Computed values

1. MnSnTe2 [R-3m]: r2SCAN+rVV10 computed band gap 0.00 eV